{"compound": "(110)-oriented silicon with hydrogen surface termination outside the reaction site", "system": "band of the Si-H stretch of SiH bonded to three Si (2 modes per cell) at the reacting site before the step SiH2CH3* → SiH* + CH4(g) (at two bonded surface atoms (Si-SiH2CH3 and Si-H)), computational cell 1.3 nm² in area", "method": "rev-vdW-DF2", "intensity-weighted mean harmonic frequency [cm^-1]": 2079}